Calculated properties

crystal  symmetry  functional  result
AgAu3Ga  P21/m  r2SCAN meta-GGA  asymmetry parameter η of the Ag EFG tensor 0.18
La2Ir4Ga3Ge  P-4m2  r2SCAN meta-GGA  asymmetry parameter η of the La EFG tensor 0.13
orthorhombic CoNi5Ir2  Pbam, No. 55  r2SCAN meta-GGA  asymmetry parameter η of the Co EFG tensor 0.08; zz component of the Ir electric-field-gradient tensor in its principal axis system -1.95 ×10²¹ V/m²; asymmetry parameter η of the Ir EFG tensor 0.26
orthorhombic Ag2HgSnSe2S2  Fmm2, No. 42  r²SCAN+rVV10  asymmetry parameter η of the Ag EFG tensor 0.21; zz component of the Hg electric-field-gradient tensor in its principal axis system 8.03 ×10²¹ V/m²; asymmetry parameter η of the Hg EFG tensor 0.13; Hg quadrupolar coupling magnitude 75.1 MHz; maximum mercury nuclear quadrupole resonance (NQR) frequency 37.7 MHz
TaNb2Au  Cmmm  r2SCAN meta-GGA  asymmetry parameter η of the Ta EFG tensor 0.16
tetragonal BaSr2Al  P4mm, No. 99  r2SCAN meta-GGA  asymmetry parameter η of the Ba EFG tensor 0.00; asymmetry parameter η of the Al EFG tensor 0.00
Mn4AuZnN2  Amm2  r2SCAN meta-GGA  asymmetry parameter η of the N EFG tensor 0.02
orthorhombic Mo2RhIr5  Amm2, No. 38  r2SCAN meta-GGA  asymmetry parameter η of the Rh EFG tensor 0.01
monoclinic La2Pt2Ag3  C2/m, No. 12  r2SCAN meta-GGA  asymmetry parameter η of the La EFG tensor 0.64; zz component of the Pt electric-field-gradient tensor in its principal axis system 28.3 ×10²¹ V/m²; asymmetry parameter η of the Pt EFG tensor 0.88
monoclinic CaY3Ir  P21/m, No. 11  r2SCAN meta-GGA  asymmetry parameter η of the Ca EFG tensor 0.15; zz component of the Ir electric-field-gradient tensor in its principal axis system -23.4 ×10²¹ V/m²; asymmetry parameter η of the Ir EFG tensor 0.51
orthorhombic BaLaGe  Cmcm, No. 63  r2SCAN meta-GGA  asymmetry parameter η of the Ge EFG tensor 0.54
MgTiIr2  P4/mmm  r2SCAN meta-GGA  asymmetry parameter η of the Ir EFG tensor 0.00; Ir quadrupolar coupling magnitude 128 MHz; maximum iridium nuclear quadrupole resonance (NQR) frequency 63.8 MHz
trigonal Ba6AuP  P-31c, No. 163  r2SCAN meta-GGA  asymmetry parameter η of the Ba EFG tensor 0.20; zz component of the Au electric-field-gradient tensor in its principal axis system -1.33 ×10²¹ V/m²; asymmetry parameter η of the Au EFG tensor 0.00
orthorhombic RbTlHg2Se4  I222, No. 23  r²SCAN+rVV10  asymmetry parameter η of the Tl EFG tensor 0.08
LaRhIrAl5  Imm2  r2SCAN meta-GGA  asymmetry parameter η of the Rh EFG tensor 0.27
tetragonal Fe2IrPt  P4/mmm, No. 123  r2SCAN meta-GGA  asymmetry parameter η of the Pt EFG tensor 0.00
monoclinic NaLiHgSe2  C2/m, No. 12  r²SCAN+rVV10  asymmetry parameter η of the Li EFG tensor 0.15
Mg3Ag3AuZn2  P-62m  r2SCAN meta-GGA  asymmetry parameter η of the Ag EFG tensor 0.06
monoclinic PdAuGa2  P21/m, No. 11  r2SCAN meta-GGA  asymmetry parameter η of the Pd EFG tensor 0.46; zz component of the Au electric-field-gradient tensor in its principal axis system -6.41 ×10²¹ V/m²; asymmetry parameter η of the Au EFG tensor 0.76
orthorhombic FeIrPt2  Cmmm, No. 65  r2SCAN meta-GGA  asymmetry parameter η of the Fe EFG tensor 0.33; zz component of the Ir electric-field-gradient tensor in its principal axis system 3.01 ×10²¹ V/m²; asymmetry parameter η of the Ir EFG tensor 0.67; Ir quadrupolar coupling magnitude 59.4 MHz; maximum iridium nuclear quadrupole resonance (NQR) frequency 31.8 MHz
Pd2Pt5In  Pbam  r2SCAN meta-GGA  asymmetry parameter η of the Pd EFG tensor 0.20
orthorhombic NiPt2  Pnma, No. 62  r2SCAN meta-GGA  asymmetry parameter η of the Ni EFG tensor 0.14
orthorhombic Sc3RuIr2Ge3  Amm2, No. 38  r2SCAN meta-GGA  asymmetry parameter η of the Ru EFG tensor 0.23; zz component of the Ir electric-field-gradient tensor in its principal axis system 16.4 ×10²¹ V/m²; asymmetry parameter η of the Ir EFG tensor 0.38
monoclinic TaNbAu  P21/m, No. 11  r2SCAN meta-GGA  asymmetry parameter η of the Nb EFG tensor 0.10